DFT results

We ran DD-RSH-CAM on S on O's site in B-Ta2O5 (C2/c) (on the 4e site with 2 Ta neighbours at a mean 1.91 Å) (remark: this charge state isn't settled) and found that its distance between S and its nearest neighbor O in the +6 charge state is 1.52 angstrom, its S off-site displacement, q = +6 is 2.11 angstrom, its distance between S and its nearest neighbor Ta in the 0 charge state is 2.33 angstrom, its S off-site displacement, q = 0 is 0.59 angstrom, its distance between S and its nearest neighbor Ta in the -1 charge state is 2.31 angstrom and its S off-site displacement, q = -1 is 0.68 angstrom. When substitutional sulfur on the oxygen site (S_O) in α-quartz GeO2 (P3121, trigonal) is calculated with HSE06 (remark: this charge state isn't settled), the distance between S and its nearest neighbor O in the +4 charge state is 1.66 angstrom, the S off-site displacement, q = +4 is 2.18 angstrom, the distance between S and its nearest neighbor Ge in the +1 charge state is 2.27 angstrom, the S off-site displacement, q = +1 is 0.63 angstrom, the distance between S and its nearest neighbor Ge in the 0 charge state is 2.15 angstrom and the S off-site displacement, q = 0 is 0.58 angstrom.